Simulation summary

| Compound | Space group | Method | Result |
|---|---|---|---|
| o-P₂O₅ | - | r2SCAN | net magnetic moment μ 0.0 Bohr magnetons per atom |
| HfIrZn | Pnma | r2SCAN | cell volume per atom 17 Å^3/atom |
| GaZr₃C | No. 63 | r2SCAN | r.m.s. velocity on the Fermi surface 3.90 10⁵ m/s; plasma frequency along the a axis 5.39 eV; b-axis plasma frequency 2.49 eV; c-axis plasma energy ħω_p 2.64 eV |
| LuLi₃Cl₆ | No. 5 | r2SCAN | mass per unit volume 3.13 g cm⁻³; energy above the lowest-energy combination of other phases 4 meV per atom; cohesive energy of the solid 3.95 eV/atom |